1. Rh3Ti2, thin (001)-oriented layer, approximately 8 Å thick: DFT (PBEsol) density of states within about 0.2 eV of the Fermi energy 0.999 states/eV per atom
2. MoS3TaTe (#44), neutral Ta-on-Mo antisite defect, simulation box of 24 atoms: r2SCAN meta-GGA (remark: doubtful: the cells may differ in a second way, such as a distortion that only some of them made, so their differences needn't come from the stated change) density of states within about 0.4 eV of the Fermi energy 0.346 states/eV per atom
3. Sc2NiIn (P4/mmm), neutral In vacancy, 32-atom cell: r2SCAN meta-GGA mean outward relaxation of the nearest neighbours around the defect -0.028 angstrom, maximum host-atom displacement Δr_max 0.036 angstrom
4. AlGaGeO5 (#36): TM (remark: doubtful: it includes the strain energy of another functional's geometry) E_form -2.21 eV atom⁻¹
5. beta-Si3N4 (P63/m), Cr substituting for Si, 1 in 12: HSE06 hybrid DFT calculated E_LUMO − E_HOMO 2.672 eV, net spin magnetic moment per cell 2 μ_B, largest atomic spin magnetic moment 1.941 μ_B
6. AsGaNa (#12): HISS calculated smallest valence-to-conduction band gap at the same k-point 1.195 eV
7. ScZrGe4 (Amm2), (010) surface, 3.8 Å film: DFT (PBEsol) (remark: doubtful) E_vac − EF 4.50 eV
8. AuCuSn2 (#164), neutral Cu vacancy (next to 1 Au, 1 Cu and 6 Sn), relative to the pure elements, supercell of 36 atoms: DFT (PBEsol) E_f 0.37 eV
9. Cu2CdSnTe4 (I-42m), Ta substituting for Cu, 1 in 8: BLYP calculated E_LUMO − E_HOMO 0.000 eV
10. AlFeLa2O6 (#12): AM05 largest atomic spin magnetic moment 3.890 μ_B
11. Al4As3In2Sb3 (#8): PET-OMat-S (machine-learned potential) E_form -0.23 eV atom⁻¹
12. AgAuIn2Ni (#156): DFT (PBEsol) (remark: without LO-TO splitting) highest-frequency Γ mode without LO–TO splitting 198 cm-1
13. Ta4FePt (P4/mcc), (101) surface, 5.9 Å film: DFT (PBEsol) E_vac − EF 4.38 eV
14. AgGaPd2, thin (110)-oriented layer, t ≈ 8 Å, outermost Ag atoms replaced with Li: BEEF-vdW E_vac − EF 4.41 eV
15. S4SnZr (#31), two-dimensional (2D) nanosheet, 1L: HSE06 hybrid DFT (remark: doubtful: it includes the strain energy of another functional's geometry) E_form -1.01 eV atom⁻¹
16. Hf2S10Ti2Zr (#12): SOGGA (remark: doubtful: it includes the strain energy of another functional's geometry) E_form -1.45 eV atom⁻¹